DFT results

When charge-compensated Ta-doped polar orthorhombic HfO₂ (Pca2_1) with Ta on 12.5% and vacancies on 3.12% of the cation sites (zero external stress, single Hf₂₇Ta₄O₆₄ SQS cell, concerted ferroelectric switching via tetragonal geometry) is calculated with r2SCAN+rVV10 (remark: the tetragonal structure is distorted), the average relative displacement of anions and cations on polarization reversal is 0.588 angstrom and the effective charge per anion over the polarization reversal path is -1.95 e.

When an O–Ge defect pair (OC–GeC) in diamond (carbon) (most stable configuration of each charge state) is calculated with r2SCAN meta-GGA, the V_rel (q = -1, EF = VBM) is 14.3 Å3, the trace of the relaxation volume tensor for q = -1, EF at the CBM is 13.5 Å3, the lowest (most negative or least positive) strain derivative of the formation energy among defect orientations, (001) biaxial tension, charge state -1, Fermi level at the valence band maximum is -796 meV/%, the upper bound over defect orientations of the formation energy change per unit tensile biaxial strain in the (001) plane, charge -1, Fermi level at VBM is -595 meV/%, the strain derivative of the defect formation energy for uniaxial stress along [110] (tensile strain positive), charge state -1, EF at the VBM, minimum over defect orientations is -582 meV/% and the formation energy change per unit tensile strain under [110] uniaxial stress, highest value over orientations, q = -1, EF at the valence band maximum is -69 meV/%.

We ran RPBE on the vacancy-mediated Mo self-diffusion jump in intermetallic Al₈Mo₃ in C2/m (jump between crystallographically equivalent 4i Mo sites 3.63 Å apart, Δr = (0, -1, 0) in direct coordinates, unit cell with beta = 101 deg) (remark: not checked against measurements) and found that its migration barrier is 5.76 eV.

We ran DFT (PBEsol) on polar orthorhombic HfO₂ (space group 29) with cation-site Mg at 3.12% and compensating O vacancies on 1.56% of the O sublattice ((001) layer under equibiaxial strain of -2%, one Hf₃₁MgO₆₃ special quasi-random cell, domain-wall-free switching with interchange of spacer and polar sublayers) (remark: the same calculation in r2SCAN+rVV10 missed its lab check; real films switch at far lower fields) and found that its intrinsic coercive field from the maximum slope of the switching path, forward is 16.1 MV/cm and its intrinsic coercive field for backward switching, from the steepest slope of the energy path is 14.0 MV/cm.

When a substrate-free layer, 0.67 nm thick, parallel to the (110) plane of metallic rhodium in Fm-3m (5 layers of atoms, upper face decorated with ordered fluorine adatoms at an areal density of 9.8 nm⁻²) is calculated with r2SCAN meta-GGA (remark: magnetic here, unlike the bulk, perhaps spuriously), the F height above the topmost atom of the film is 1.54 angstrom and the d_min(F_ads–Rh) is 2.05 angstrom.

When TiSi in Pnma (stoichiometric crystal) is calculated with RPBE + transition-state theory with r2SCAN vibrations (remark: the same calculation in r2SCAN missed its lab check on diffusion in compounds; leaves out a mechanism that could be faster; a lower path may exist), the local Arrhenius slope −kB ∂ln D/∂(1/T) at 300 °C for net-transport, non-tracer D of Ti along c is 5.33 eV, the log₁₀(Dc / cm² s⁻¹) for net Ti transport at 100 °C (non-tracer) is -70.6, the log₁₀(Dc / cm² s⁻¹) for net Ti transport at 300 °C (non-tracer) is -45.5 and the log₁₀(Dc / cm² s⁻¹) for net Ti transport at 400 °C (non-tracer) is -38.6.

We ran rev-vdW-DF2 on the decomposition of adsorbed cyclic CH(SiCl₃)CHCHCHCH to adsorbed cyclopentadienyl and adsorbed SiCl₃ on the silicon-terminated (011) surface of RhSi in the MnP structure (axes ordered b < a < c) (remark: this method missed its lab check) and found that its reaction barrier measured from the adsorbed reactant is 1.63 eV and its ETS relative to the gas-phase reactant is -0.11 eV.

When gaseous Mo(cod)⁺ (quartet, cation of: (1,5-cyclooctadiene)molybdenum) is calculated with PBE0-D3(BJ)//ωB97X-D3(BJ) (remark: a ground state's spin is unsure), the electronic spin-state splitting E_doublet − E_quartet is 0.12 eV.

We ran r2SCAN+rVV10 on interstitial As in 1T-HfS2 in P-3m1 and found that its Bader charge of the As atom in charge state +1 is 0.45 e and its Bader charge of the As atom in charge state -1 is -0.07 e.

We ran DFT-LDA on polar orthorhombic Hf₀.₅Zr₀.₅O₂ (space group 29) with cation-site Al at 6.25% and compensating O vacancies on 1.56% of the O sublattice (fully relaxed, one Hf₁₅Zr₁₅Al₂O₆₃ SQS, lowest unconstrained polarization switching pathway found for 32 f.u.) (remark: not checked against measurements) and found that its transition-state energy for polarization switching, relative to the initial polar state is 31.4 meV per formula unit.

When one titanium atom on an unsupported hexagonal BN monolayer with a 21.8° tilt boundary of five- and seven-membered rings, with B-B bonds is calculated with rev-vdW-DF2 on r2SCAN+rVV10 geometries (remark: not checked against measurements; assumes that the spin changes freely), the top-to-bottom penetration barrier (Eb) from the as-landed adsorbed state is 1.93 eV and the through-sheet diffusion barrier from below, starting at the landing site is 2.03 eV.

When polar orthorhombic (Pca21) ZrO2 with Sc on 6.25% of the cation sites and compensating vacancies on 1.56% of the O sites (clamped to the polar phase's (111) plane at +3% biaxial strain, in its own lowest orientation, one quasi-random Zr30Sc2O63 cell) is calculated with r2SCAN+rVV10 (remark: not checked against measurements; the best-oriented polar phase is strongly distorted), the min(apc, bpc, cpc) is 5.120 angstrom, the middle pseudocubic lattice parameter is 5.141 angstrom and the largest of the three pseudocubic cell lengths is 5.322 angstrom.

We ran RPBE//r2SCAN+rVV10 on the reaction SiH3CH3(g) → SiH2CH3* + H* (dissociative adsorption) at the two atoms of one dimer (bare Si and bare Si) on clean Si(001)-2×1 with −1.5% in-plane biaxial strain (surface cell area 2.29 nm²) (remark: r2SCAN+rVV10 missed its lab check on barriers) and found that its activation energy with respect to the adsorbed reactant is 0.36 eV, its apparent activation energy (TS relative to the separated reactants) is 0.32 eV and its ΔE‡_rev is 1.92 eV.

When the recoil ejection of O from the surface of initially bare TiN(100), then modified (N replaced by O: 2.8 per nm²) (outward normal impulse on the oxygen atom, bound to the surface via 5 titanium neighbors and recessed 0.14 Å from the highest atom, recoil energy 9.485 eV, one trajectory in a 0.71 nm² cell at 0 K) is calculated with r2SCAN molecular dynamics, the instantaneous Ek of O in the surface-normal direction at 5.09 fs is 8.95 eV, the instantaneous Ek of O in the surface-normal direction at 10.43 fs is 7.72 eV, the instantaneous Ek of O in the surface-normal direction at 15.27 fs is 6.27 eV, the instantaneous Ek of O in the surface-normal direction at 21.95 fs is 4.34 eV, the instantaneous Ek of O in the surface-normal direction at 30.11 fs is 2.84 eV and the instantaneous Ek of O in the surface-normal direction at 38.32 fs is 2.06 eV.

When a surface Al atom (bonded to 3 O, and to Cl of the adsorbate; 0.5 Å above the adsorbate-free surface's top heavy atom) beside reacted Cl2 (split into Cl (on O) and Cl (on Al)) on bare α-Al2O3(0001) (coverage 0.73 per nm²) is calculated with PBEsol ΔSCF on r2SCAN+rVV10 geometries (remark: its lab check passed, but had no case like this; other products may be lower), the EB(Al 2p3/2) − EB(substrate Al 2p3/2) is -0.79 eV.

We ran r2SCAN meta-GGA on a Ga atom (bonded to 4 O; 3.83 Å from the defect) at interstitial H (charge -1; as a hydroxyl; nearest metals Ga at 2.4 Å, In at 2.5 Å, Zn at 2.7 Å, In at 2.9 Å and In at 3.0 Å) in low-density amorphous structure of InGaZnO₄ at 4.75 grams per cubic centimetre (remark: such values missed their lab check; a learned potential made the glass; metals trap two of the electrons, and in HSE06 such forms are almost never as stable as charge +1; the sign means little, as η is near 1) and found that its quadrupole interaction constant C_Q of the ⁷¹Ga nucleus is -12.8 MHz and its asymmetry parameter of the nuclear quadrupole interaction is 1.